First-principles data

crystal	theory	remark	energy relative to the lonsdaleite structure [meV/atom]
Ge-III	SCAN	doubtful: it includes the strain energy of another functional's geometry	147.6
open-framework Si (Si24)	TPSS	doubtful: it includes the strain energy of another functional's geometry	75.78